DFT results

hexagonal LaTiB4 (P6/mmm, #191) by r2SCAN → La 5d orbital occupancy per atom 2.2, normalized first moment of the occupied La 5d projected density of states about E_F -2.71 eV, La 4f orbital occupancy per atom 0.3, normalized first moment of the occupied La 4f projected density of states about E_F -1.43 eV, Ti 3d orbital occupancy per atom 2.7, normalized first moment of the occupied Ti 3d projected density of states about E_F -2.88 eV
orthorhombic ZrTiNi (Pnma, #62) by r2SCAN → Re ε_r at 633 nm wavelength 3.3, Im(ε) at 633 nm 22
rhombohedral La2Pd5Au12 (R-3m, #166) by r2SCAN → C_abs/V of a small sphere in water (400–700 nm) 17 μm²/μm³, C_abs/V of a small sphere in water (700–1350 nm) 5.6 μm²/μm³
rhombohedral Sc2Pd4InSn (R-3m, #166) by r2SCAN → first-neighbor distance r(Pd–Sn) 2.82 Å, first-neighbor distance r(Sc–Pd) 2.82 Å, first-neighbor distance r(Pd–In) 2.83 Å
orthorhombic V2WFe (Pmma, #51) by r2SCAN → N(E_F) including spin-orbit coupling 0.69 per eV per atom, cohesive energy with SOC 5.40 eV atom⁻¹
tetragonal AgCuGa2Se4 (I-4, #82) by r2SCAN → band gap E_g neglecting spin-orbit coupling (r2SCAN) 0.58 eV
rhombohedral Mn3CrTe8 (R-3m, #166) by r²SCAN+rVV10 → absolute value of the spin moment μ_S at the Mn site (SOC included) 3.57 Bohr magnetons, absolute value of the spin moment μ_S at the Cr site (SOC included) 2.99 Bohr magnetons, absolute value of the spin moment μ_S at the Te site (SOC included) 0.20 Bohr magnetons, total m_s (with SOC) 11.77 μB per formula unit
monoclinic SbAsO4 (C2/c, #15) by r2SCAN → first-neighbor distance r(As–O) 1.83 Å, first-neighbor distance r(Sb–O) 1.95 Å
tetragonal Cs2NbI5Br (I4mm, #107) by r²SCAN+rVV10 → net magnetization 0.0 μ_B/atom
tetragonal LiPuN2 (I4_1/amd, #141) by r2SCAN → worst-axis resistivity scaling figure of merit ρ_0 × λ 82.1 ×10⁻¹⁶ Ω m², spin polarization of the current 100 %
C30H24O4P2 (P-1) by r²SCAN+rVV10 → formation energy per atom -0.2 eV atom⁻¹
tetragonal Ti5TaSn2 (I4/mmm, #139) by r2SCAN → mean Bader effective charge Q_B of Ti 0.76 e, mean Bader effective charge Q_B of Ta -1.32 e, mean Bader effective charge Q_B of Sn -1.25 e
Ti2VRh (P4/mmm) by r2SCAN → Ti 3d orbital occupancy per atom 2.9, normalized first moment of the occupied Ti 3d projected density of states about E_F -1.89 eV, V 3d orbital occupancy per atom 3.9, normalized first moment of the occupied V 3d projected density of states about E_F -1.50 eV, Rh 4d orbital occupancy per atom 8.3, normalized first moment of the occupied Rh 4d projected density of states about E_F -3.43 eV
C9H10N4O (P-1) by r²SCAN+rVV10 → mean Bader basin volume V_Bader of C 9.5 Å3, mean Bader basin volume V_Bader of H 5.2 Å3, mean Bader basin volume V_Bader of O 14.5 Å3, mean Bader basin volume V_Bader of N 16.7 Å3
Cs2CaZnAs2 (Ibam) by r²SCAN+rVV10 → V/N 32 Å³/atom
orthorhombic Ba2MgTe3 (Pnma, #62) by r²SCAN+rVV10 → hole mass parallel to the c-axis 0.66 m_e, hole mass along the a-axis 0.90 m_e, effective mass of holes in the b direction 2.2 m_e
rhombohedral ErNi3Al9 (R32, #155) by r2SCAN → interband imaginary permittivity ε″ at 0.5 eV 25, interband imaginary permittivity ε″ at 0.75 eV 13, interband imaginary permittivity ε″ at 1 eV 17, interband imaginary permittivity ε″ at 1.25 eV 20, interband imaginary permittivity ε″ at 1.5 eV 23, interband imaginary permittivity ε″ at 2 eV 21
Hf3ZrPd2 (P4mm) by r2SCAN → CIE L* 81, a* coordinate in CIELAB color space 2, b* (CIELAB color) 4, chroma in the CIE L*a*b* colour space 4
monoclinic K3Ho2ScTe6 (C2/m, #12) by r²SCAN+rVV10 shifted to the HSE06 gap → index of refraction at 589 nm for light polarized perpendicular to the ab-plane 2.57, n_b(589 nm) 2.91, refractive index at 589 nm for light polarized along a 2.91
tetragonal Ti4AgIn3 (I4/mmm, #139) by r2SCAN → elastic constant C11 151 GPa, elastic constant C12 93.7 GPa, elastic constant C13 66.9 GPa, elastic constant C33 167 GPa, elastic constant C44 76.9 GPa, elastic constant C66 84.4 GPa
hexagonal MgAg6Al (P-6m2, #187) by r2SCAN → density of states at the Fermi energy 0.30 per eV per atom
Pd2Cu5Zn (Pbam) by r2SCAN → formation energy per atom -0.2 eV atom⁻¹
tetragonal Au3ZnSb2 (I4/mmm, #139) by r2SCAN → V_zz(Zn) -3.50 ×10²¹ V/m², η_Q(Zn) 0.00, size of the Zn NMR quadrupolar coupling C_Q 10.3 MHz, highest zero-field quadrupole resonance frequency of the Zn nuclei 3.09 MHz, V_zz(Sb) -4.10 ×10²¹ V/m², η_Q(Sb) 0.00
K2BaNpTe4 (P2/m) by r²SCAN+rVV10 → V_zz(Ba) -4.50 ×10²¹ V/m², η_Q(Ba) 1, size of the Ba NMR quadrupolar coupling C_Q 25.7 MHz, highest zero-field quadrupole resonance frequency of the Ba nuclei 14.8 MHz